First-principles data

- TiHfPb₂O₆ in R3, #146: MACE-MPA-0 (machine-learned potential) (remark: doubtful: it relaxed to a cell whose proportions differ from the given one's by over 8%; without LO-TO splitting) highest Γ-point phonon frequency 621 1/cm
- Mo₂ZrWS₈ in P6̄m2, #187: r²SCAN+D3(BJ) (remark: without LO-TO splitting) highest Γ-point phonon frequency 456 1/cm
- Al₂TeSe₄ in I4/m, #87, uniaxial [110] strain of -2%: SOGGA (remark: without LO-TO splitting) highest Γ-point phonon frequency 402 1/cm
- PtS in P42/mmc, +1.5% shear strain between [110] and [001]: BEEF-vdW (remark: without LO-TO splitting) highest Γ-point phonon frequency 438 1/cm
- Ga₂InSb₃ in I4̄m2, #119: DFT-r2SCAN (remark: without LO-TO splitting) highest Γ-point phonon frequency 213 1/cm
- ZnBr3 in C2: WC (remark: without LO-TO splitting) highest Γ-point phonon frequency 230 1/cm
- B2 AlCo: DFT-r2SCAN (remark: without LO-TO splitting) highest Γ-point phonon frequency 348 1/cm
- Hg6SSe4Te in P3m1: DFT-r2SCAN (remark: without LO-TO splitting) highest Γ-point phonon frequency 245 1/cm
- Ni2STe in P-4m2, on the lattice of Cu2STe: DFT-PBEsol (remark: without LO-TO splitting) highest Γ-point phonon frequency 327 1/cm
- ZrSc₂CaO₆ in R3, #146: DFT-r2SCAN (remark: without LO-TO splitting) highest Γ-point phonon frequency 660 1/cm
- YSi2 in P6/mmm, +3.6% uniaxial strain along [1-100], other dimensions held: DFT-r2SCAN (remark: without LO-TO splitting) highest Γ-point phonon frequency 365 1/cm
- In2GaAsSb2 in P3m1, -1.5% biaxial strain in the (0001) plane: DFT-r2SCAN (remark: without LO-TO splitting) highest Γ-point phonon frequency 224 1/cm
- MgGaNiRu in Pmmm, #47: DFT-HSE06 (remark: without LO-TO splitting) highest Γ-point phonon frequency 371 1/cm
- ZnHg₃Te₄ in Pm, #6, uniaxial [100] strain of -3.6%: PET-MAD-S 1.6+D3(BJ) (machine-learned potential) (remark: without LO-TO splitting) highest Γ-point phonon frequency 186 1/cm
- Ti2Ni in I4/mmm: DFT-r2SCAN (remark: without LO-TO splitting) highest Γ-point phonon frequency 326 1/cm
- Al₄In₃Sb₇ in R3m, #160: PET-OMAD-S (machine-learned potential) (remark: without LO-TO splitting) highest Γ-point phonon frequency 314 1/cm